{"compound": "ferroelectric orthorhombic (Pca2_1) Hf0.5Zr0.5O2(001) sandwiched between short-circuited Si-terminated CoSi2(001) electrodes", "system": "8 cation planes thick, ordered alloy, fluorite-type CoSi2 strained to fit the film, abrupt single-domain model, polarization counted from cubic fluorite, with 1/2 O removed and 1/2 N added for each outermost cation at its top interface, at the bottom electrode", "method": "TASK on r2SCAN+rVV10 geometries", "remark": "the same calculation in r2SCAN+rVV10 missed its lab check; the electrode is strained by up to 5.1%; includes any change in the interface's bonding", "Δφ_Bn on switching P from pointing toward the electrode to pointing away from it [eV]": 0.04}
{"compound": "zinc-blende AlAs", "space_group": "F-43m", "system": "Ti on Al's site, net spin 0 μB at charge +1 and 1 μB at charge 0", "method": "DFT-HSE06", "ΔQ (+1/0) [amu^½ Å]": 1.39, "maximum displacement of any atom between the q = +1 and q = 0 geometries [angstrom]": 0.06}
{"compound": "4H-SiC(0001), with one H on each top Si atom, after replacing 9.2 H per nm² by Br", "system": "reaction H(surface) + 1/2 Br2(g) → Br(surface) + 1/2 H2(g), 0.98 nm² cell", "method": "HSE06//r2SCAN+rVV10", "remark": "r2SCAN+rVV10 missed its lab check on metals; a rebuilt layer, which a real surface needn't reach; on the hexagonally stacked one of this polytype's two terraces", "mean ΔE_rxn from zero up to this coverage [eV]": -0.58}
{"compound": "one additional N atom incorporated in an amorphous Ta4N matrix", "system": "in one cell, at the highest saddle of the easiest endless path, with nearby atoms Ta 1.98, Ta 1.99, Ta 2.04, Ta 2.08 Å away", "method": "DFT-r2SCAN", "remark": "a learned potential made the glass; no mode is imaginary here, as the unstable one also moves the host", "lowest of the three N vibrational frequencies with host atoms fixed [cm-1]": 335, "middle of the three N normal-mode frequencies in a rigid host [cm-1]": 493, "highest of the three N vibrational frequencies with host atoms fixed [cm-1]": 648}
{"compound": "homogeneous gas-phase protolytic reaction between SiBr(NH2)3 and NH3 producing Si(NH2)4 and HBr", "method": "r2SCAN-D4//ωB97X-D3(BJ)", "enthalpy change of the reaction at 298 K [kJ/mol]": 36.2}
{"compound": "HZO (HfZrO4)", "space_group": "Pc, monoclinic", "system": "Al replacing Hf adjacent to Ta replacing Hf, alloy with ordered site occupancies, energetically preferred defect structure taken separately for each charge", "method": "DFT-HSE06", "remark": "not checked against measurements", "relaxation volume (charge state -1, electron reservoir at the VBM) [Å³]": -3.7, "relaxation volume in charge state -1 with the Fermi level at the conduction band minimum [Å³]": -5.4}
{"compound": "chlorine-modified germanium (100) (starting surface: clean, p(2×2) asymmetric dimers, amount added: 12.5 atoms/nm²)", "system": "recoil ejection of GeCl2 from the surface, GeCl2 group with 2 Ge–Ge bonds to the solid and its Ge at 1.46 Å below the outermost atom, launched as a whole along the outward normal, 1.28 nm² surface cell, T = 0 K", "method": "RPBE on r2SCAN geometries", "remark": "the same calculation in r2SCAN missed its lab check on differences between elements' cohesive energies", "rigid separation energy of neutral GeCl2 from the surface (no atoms relaxed) [eV]": 1.30}
{"compound": "aluminum nitride (AlN)", "system": "O replacing N adjacent to S replacing N, most stable geometry for each charge state", "method": "DFT-HSE06", "remark": "not checked against measurements", "change in defect formation energy at -1.5% volumetric strain under hydrostatic deformation, charge state 0 [meV]": 337, "change in defect formation energy at +1.5% volumetric strain under hydrostatic deformation, charge state 0 [meV]": -331, "strain-induced shift in formation energy under -2% in-plane biaxial strain on (001), charge state q = 0 [meV]": 561, "strain-induced shift in formation energy under +2% in-plane biaxial strain on (001), charge state q = 0 [meV]": -625, "formation energy at -1% strain under [100] uniaxial stress relative to the unstrained crystal, charge state 0, energetically most favourable orientation [meV]": 58, "formation energy at +1% strain under [100] uniaxial stress relative to the unstrained crystal, charge state 0, energetically most favourable orientation [meV]": -164}
{"compound": "amorphous InGaZnO_x (In/Ga/Zn molar ratio 5/1/3)", "system": "melt-quench model no. 5, without defects", "method": "HSE06 ΔSCF on r2SCAN geometries", "remark": "such values missed their lab check; a learned potential made the glass", "Δ[E_B(O 1s) − E_B(In 3d)] (mean binding energies, relative to crystalline In2O3) [eV]": 0.02, "average O 1s − Ga 2p core-level binding energy difference minus that of crystalline β-Ga2O3 [eV]": -0.31, "Δ[E_B(O 1s) − E_B(Zn 2p)] (mean binding energies, relative to crystalline ZnO) [eV]": -0.35}
{"compound": "crystalline InGaZnO4 (R3m) containing 4.9×10²⁰ cm⁻³ of substitutional Ti on 4% of the Zn positions", "system": "Ga and Zn on separate crystal planes, periodically arranged neutral dopants, cell fixed to the undoped r2SCAN one, spin-orbit interaction omitted", "method": "DFT-r2SCAN", "remark": "not checked against measurements", "Ē_d − E_V of the lowest Ti d level in the CB [eV]": 3.37, "bottom of the lowest-lying titanium d band within the conduction band, with respect to the VBM [eV]": 3.35, "E_top − E_VBM of the lowest Ti d resonance in the conduction band [eV]": 3.40, "lowest CB Ti d level occupation [%]": 0.0, "Ti weight of the lowest Ti d level in the conduction band [%]": 74}
{"compound": "a free-standing (011) film of 8 cation layers cut from polar orthorhombic (Pca21) ZrO2", "system": "polar axis c, with 3 HCl taken up on each face per 38 Å² cell", "method": "r2SCAN on r2SCAN+rVV10 geometries", "remark": "not checked against measurements; it may have no barrier to the lower form; sensitive to the arrangement of H; only metastable", "vacuum level difference between the polar faces (positive minus negative) [eV]": -0.36}
{"compound": "gallium nitride (GaN)", "system": "P in an interstitial position, neutral defect, S = 1/2, directionally averaged", "method": "PBEsol (partly with r2SCAN force constants) + T-matrix and Boltzmann transport", "remark": "the same calculation in r2SCAN missed its lab check; leaves out scattering by the defect's spin or reorientation; from a small supercell, whose images affect the defect strongly", "k_L (300 K, defect conc. 1e17 cm⁻³) [W/(m K)]": 224, "phonon thermal conductivity at 300 K and a defect density of 1 × 10¹⁸ cm⁻³ [W/(m K)]": 218, "phonon thermal conductivity at 300 K and a defect density of 1 × 10¹⁹ cm⁻³ [W/(m K)]": 182, "k_ph (300 K, defect conc. 1e20 cm⁻³) [W/(m K)]": 93.3, "300 K lattice thermal conductivity at a defect density of 1E21 cm-3 [W/(m K)]": 32.3}
{"compound": "m-hafnium oxide", "system": "Y replacing Hf adjacent to Cu in an interstitial position, charge +1, spin 1/2, about C1 symmetry, nucleus: Hf with 7 O at 2.05 to 2.20 Å and 1 Cu at 2.55 Å, 2.55 Å from the atom with the most spin", "method": "r2SCAN on HSE06 geometries", "remark": "hardly checked against measurements for such a metal; the isotropic part lacks core polarization", "¹⁷⁷Hf isotropic hyperfine parameter a_iso [MHz]": -5.95, "axial part (A∥ − A_iso)/2 of the ¹⁷⁷Hf hyperfine tensor [MHz]": -0.31}
{"compound": "α-cristobalite SiO2(101) slab bearing 4.9 single silanols (≡Si-OH) per square nanometer of surface", "system": "band of the O-H stretch of OH bonded to Si (one mode per cell) at the reacting site before the step Zn-O-H* + HfCl4 → Zn-O-HfCl3* + HCl (earlier: ZnMe2 binds at O-H and loses Me as CH4, then H2O replaces the grafted group's Me with OH, releasing CH4), slab model with a cell area of 1.6 nm²", "method": "DFT-PBEsol", "remark": "not checked against measurements", "infrared intensity I_⊥ (per cell, field perpendicular to the surface plane) [km/mol]": 3.3}
{"compound": "boron nitride (BN)", "space_group": "F-43m, cubic", "system": "C replacing N adjacent to Mg replacing B, charge state -1, C_3v symmetry", "method": "DFT-r2SCAN", "average C–B bond length over 3 bonds to the defect C [angstrom]": 1.529, "net spin magnetic moment [μB]": 1}
{"compound": "decomposition of CH2CHCCH* into CH2CHCC* and H* over Si/Ti-terminated TiSi2(131) in the C54 phase (lattice constants ordered a < b < c)", "method": "harmonic transition-state theory on optB88-vdW//rev-vdW-DF2", "remark": "the same calculation in rev-vdW-DF2 missed its lab check on barriers", "log10 of the forward rate coefficient in s⁻¹ at 200 °C": 2.8, "log10 of the forward rate coefficient in s⁻¹ at 300 °C": 4.7, "log10 of the forward rate coefficient in s⁻¹ at 400 °C": 6.0, "log10 of the reverse rate constant in s⁻¹ at 300 °C, per site at unit coverages": 6.5, "log₁₀ of the surface reaction probability per collision from the gas phase at 300 °C": 0.0}
{"compound": "F_O defect in a-Ga-Zn-O (Ga/Zn = 1/1)", "system": "at an O position whose bonds measured 1.84 and 1.86 Å to Ga and 1.94 Å to Zn before the defect was introduced", "method": "HSE06 (relaxed in HSE06)", "remark": "a learned potential made the glass; not checked against measurements; one site in one model", "Fermi level, counted upwards from the conduction band minimum, at which the ion takes two electrons and parts into a neutral O vacancy and a distant ion (charge +1) [eV]": 0.07}
{"compound": "amorphous gallium-zinc oxide (1:5 Ga:Zn)", "system": "Zn atom (neighbours O at 1.94, 1.95 and 1.97 Å; H at 1.79 Å; nearest metal Zn at 3.04 Å; 1.79 Å from the defect) at an O vacancy holding one H (charge 0; as H on metal; the missing O was bonded to 1 Ga and 3 Zn; nearest metals Zn at 1.6 Å, Ga at 1.9 Å, Zn at 2.3 Å, Zn at 2.3 Å and Ga at 3.2 Å)", "method": "LAK on r2SCAN geometries", "remark": "a learned potential made the glass; it may ionize in a larger cell; this form is never the stable one in HSE06", "s contribution to the local spin moment in the PAW sphere [electrons]": 0.007, "p-projected spin density integrated over the atomic PAW sphere [electrons]": 0.014, "net spin of d character in the atom's projector augmented-wave sphere [electrons]": 0.008}
{"compound": "P replacing In near the interface of Al2O3 on In-terminated InP(001)", "system": "at 0.9 Å into InP off interface 1, the cation-terminated InP (001) upper face bordering Al2O3, with bonds to 2 O and 2 P", "method": "DFT-HSE06", "remark": "one site in one model; includes a wider rearrangement of the stack; a charge may be bound only by the small cell; this method missed its lab check", "defect effective U parameter centered on charge state +1 [eV]": -0.62}
{"compound": "interstitial O near the interface of orthorhombic Hf0.5Zr0.5O2(100) on amorphous SiO2", "system": "0.4 Å into the orthorhombic Hf0.5Zr0.5O2 from interface 1, bonded to 1 Hf + 2 O at charge +2, bonded to 1 Hf + 1 Si + 1 Zr at charge -2", "method": "DFT-r2SCAN", "remark": "one site in one model; the defect moves or rebonds away from this site; its depth differs with its charge; the same calculation in HSE06 missed its lab check", "defect effective U parameter centered on charge state +1 [eV]": -0.10, "defect effective U parameter centered on charge state 0 [eV]": 1.21}
{"compound": "gas-phase dissociative ionization e⁻ + BCl3(NMe3) → BCl2(NMe3) + Cl⁺ + 2 e⁻", "method": "CCSD(T)//ωB97X-D3(BJ)", "remark": "not checked against measurements", "thermochemical threshold at 0 K [eV]": 17.85}
{"compound": "a bilayer of WSSe (Se-W-S from the bottom) on WSSe (S-W-Se from the bottom) in AbA BcB stacking", "system": "under a vertical pressure of 8 GPa, sites lettered from the bottom, anions in capitals", "method": "DFT (LDA)", "remark": "not checked against measurements", "E_VBM − E_vac (top side) [eV]": -5.571, "conduction band edge E_c relative to the vacuum level on the upper side [eV]": -4.520}
{"compound": "In dangling bond with two As and one O back bonds near the interface between HfO2 and In-terminated InAs(001)", "system": "0.3 Å into the InAs from interface 1, the upper cation-terminated (001) face of InAs against HfO2, total charge 0, reaction: In• + NH3 → In-NH2 + H", "method": "HISS", "remark": "one path at one site in one model; the released atom ends up bonded, not free; not checked against measurements", "reverse energy barrier [eV]": 0.98}
{"compound": "third transition state in the aqueous cleavage of the Ge-Si bond of Ge(OH)2-Si on an edge of a ten-atom cage cut from silicon and capped with H, as on a (100) face, with Si elsewhere (a cluster model of SiGe) by HF2⁻", "system": "3 further explicit waters, etchant at 1 mol/L, associative path; at this point: 3 H transfers", "method": "ωB97M-V/SMD//B3LYP-D4", "IAO net charge q(Ge) of the central atom [e]": 1.37, "IAO charge on the leaving Si [e]": -0.16}
{"compound": "the reaction MoCl* → Mo* + Cl* on Si-terminated Mo3Si(110) precovered with 5.9 O per nm²", "system": "1.35 nm² cell", "method": "rev-vdW-DF2", "remark": "this method missed its lab check on clean surfaces' barriers; the barrier may be too high, as the path starts above the reactants' lowest state; the layer rearranges into a higher form than its reference, and a lower one may exist", "forward barrier E_a,fwd, referenced to the adsorbed reactant [eV]": 1.12, "transition-state destabilisation relative to the clean surface, both energies referenced to the gas (positive = less stable) [eV]": -0.03}
{"compound": "rutile-phase GeO2 (space group P42/mnm) with 6.25% of the Ge atoms replaced by Ce (2.2×10²¹ cm⁻³)", "system": "neutral dopant superlattice, lattice fixed at the undoped r2SCAN value, D_2h site, without SOC", "method": "TASK on r2SCAN geometries", "remark": "not checked against measurements; another form is close in energy, and other methods may prefer it", "zone-folding-corrected conduction-band group velocity relative to the undoped band's, at the Fermi level that one electron per dopant would give": 1.02, "unfolded CB spectral weight at E_F assuming 1 e⁻ per dopant [%]": 83, "Ce contribution to the conduction band at the energy reached by filling it with one electron per dopant [%]": 1.2, "projection of the pristine host conduction band onto the atom the dopant replaces, at the Fermi energy assuming one electron per dopant [%]": 3.5}
{"compound": "RuTi", "space_group": "Pm-3m", "system": "O trapped at a vacancy of Ru, O next to 1 Ru and 4 Ti", "method": "RPBE on rescaled r2SCAN geometries", "remark": "not checked against measurements", "interstitial O–vacancy binding energy without zero-point correction (positive = attractive) [eV]": 2.39, "zero-point-corrected vacancy binding energy E_bind of interstitial O (ZPE from r2SCAN, positive when binding is favorable) [eV]": 2.38}
{"compound": "tetragonal (P42/nmc) Hf0.5Zr0.5O2 co-doped with 12.5 at.% Y and 6.25 at.% W (cation basis)", "system": "zero pressure, one Hf13Zr13Y4W2O64 SQS", "method": "HSE06 on r2SCAN+rVV10 geometries", "remark": "not checked against measurements; the tetragonal cell is distorted, and is tetragonal only on average", "calculated band-gap energy (counting any defect levels) [eV]": 4.44}
{"compound": "Mg(NiPr2) + H channel of gas-phase MgH(NiPr2) dissociation", "method": "B2GP-PLYP-D3(BJ)//ωB97X-D3(BJ)", "remark": "not checked against measurements", "0 K bond dissociation energy [eV]": 2.94}
{"compound": "β-Si3N4(0001) (6.0 NH2/nm², 6.0 NH/nm²)", "system": "C atom (in C2H7NSi; bonded to 3 H and N; one of 2 alike) of the adsorbed product of the step N-SiH(NMe2)2* + H → N-SiH(NMe2)* + HNMe2 (earlier: SiH(NMe2)3 binds at N-H and loses NMe2 as HNMe2), surface concentration Γ = 0.67 nm⁻²", "method": "PBEsol ΔSCF on r2SCAN+rVV10 geometries", "remark": "not checked against measurements; the product may have lower forms", "C 1s core-level shift relative to C bonded to 3 H and N in gas-phase SiH(NMe2)3 [eV]": -1.09}
{"compound": "amorphous InGaZnO_x (In/Ga/Zn molar ratio 3/1/1)", "system": "O atom (neighbours Ga at 1.85 Å (which has 5 O), In at 2.09 Å (5 O), In at 2.21 Å (6 O)), defect-free, melt-quenched sample 7, broadened by 1 eV, energy scale aligned to the experimental peak of ZnO", "method": "r2SCAN with a full core hole", "remark": "such values missed their lab check; a learned potential made the glass", "oxygen K-edge XAS onset (0.25 Mb cross-section threshold) [eV]": 531.37, "center of mass of the O K-edge XAS spectrum between 528 and 548 eV [eV]": 538.67, "O K-edge NEXAFS peak position (1st of 3) [eV]": 533.3, "O K-edge absorption peak energy (2nd of 3 peaks) [eV]": 538.3, "position of the 3rd of 3 oxygen K-edge X-ray absorption peaks [eV]": 546.2}
{"compound": "an N vacancy with added F near the interface of Al2O3 on GaN(0001)", "system": "0.9 Å into the GaN from interface 2, the N face, (000-1), of GaN against Al2O3", "method": "TASK", "remark": "one site in one model; shallow levels aren't counted", "preferred charge state in the p-type limit (Fermi level at the GaN VBM) [e]": 2, "stable defect charge state at E_F = E_C of GaN [e]": 0.00}